First-principles data

r²SCAN gives NbCoRhGa (F-43m) an onset of interband transitions of 0.71 eV, a solar absorptance αs (opaque) of 46 %, a T_vis of a 10 nm film of 13 % and an interband ε2 averaged over 800–2500 nm of 14.

r²SCAN predicts that BaCaB12 (Fm-3m) has an onset of interband transitions of 2.09 eV, a solar absorptance αs (opaque) of 71 %, a T_vis of a 10 nm film of 58 % and an interband ε2 averaged over 800–2500 nm of 0.02.

r²SCAN gives ordered Hg₀.₂Cd₀.₈O (C2/m, #12) an onset of interband transitions of 1.48 eV, a solar absorptance αs (opaque) of 79 %, a T_vis of a 10 nm film of 68 %, a hyperbolic spectral bandwidth Δ(ħω) of 0.00 eV and an interband ε2 averaged over 800–2500 nm of 0.23.

r²SCAN gives Ru₂Sn₃ (P4̄c2, #116) an onset of interband transitions of 0.86 eV, a solar absorptance αs (opaque) of 50 %, a T_vis of a 10 nm film of 21 %, a hyperbolic spectral bandwidth Δ(ħω) of 0.00 eV and an interband ε2 averaged over 800–2500 nm of 12.

r²SCAN predicts that Ti₂Co₂RhIrSi₂ (P4̄m2, #115) has an onset of interband transitions of 0.97 eV, a solar absorptance αs (opaque) of 51 %, a T_vis of a 10 nm film of 23 %, a hyperbolic spectral bandwidth Δ(ħω) of 0.00 eV and an interband ε2 averaged over 800–2500 nm of 6.5.

r2SCAN+rVV10 gives ordered W₀.₂₅Mo₀.₇₅TeS (P6̄m2, #187) an onset of interband transitions of 1.04 eV, a solar absorptance αs (opaque) of 59 %, a T_vis of a 10 nm film of 30 %, a hyperbolic spectral bandwidth Δ(ħω) of 0.00 eV and an interband ε2 averaged over 800–2500 nm of 2.4.

r2SCAN+rVV10 gives β-gold monoselenide (C2/m, #12) an onset of interband transitions of 0.90 eV, a solar absorptance αs (opaque) of 56 %, a T_vis of a 10 nm film of 27 %, a hyperbolic spectral bandwidth Δ(ħω) of 0.00 eV and an interband ε2 averaged over 800–2500 nm of 5.3.

r2SCAN+rVV10 gives In₂HfS₃ (P2₁/m, #11) an onset of interband transitions of 0.55 eV, a solar absorptance αs (opaque) of 61 %, a T_vis of a 10 nm film of 35 %, a hyperbolic spectral bandwidth Δ(ħω) of 0.00 eV and an interband ε2 averaged over 800–2500 nm of 2.0.

r2SCAN+rVV10 gives YGaI (P3̄m1, #164) an onset of interband transitions of 0.61 eV, a solar absorptance αs (opaque) of 62 %, a T_vis of a 10 nm film of 37 %, a hyperbolic spectral bandwidth Δ(ħω) of 0.00 eV and an interband ε2 averaged over 800–2500 nm of 5.4.

r²SCAN gives LaBeH5 (Imm2) an onset of interband transitions of 1.42 eV, a solar absorptance αs (opaque) of 78 %, a T_vis of a 10 nm film of 73 %, a hyperbolic spectral bandwidth Δ(ħω) of 0.00 eV and an interband ε2 averaged over 800–2500 nm of 0.50.

r2SCAN+U gives Cu2CoO4 (Fd-3m) an onset of interband transitions of 1.00 eV, a solar absorptance αs (opaque) of 60 %, a T_vis of a 10 nm film of 31 % and an interband ε2 averaged over 800–2500 nm of 2.3.

r²SCAN gives SrCuP (P6₃/mmc, #194) an onset of interband transitions of 1.69 eV, a solar absorptance αs (opaque) of 63 %, a T_vis of a 10 nm film of 25 %, a hyperbolic spectral bandwidth Δ(ħω) of 0.00 eV and an interband ε2 averaged over 800–2500 nm of 0.05.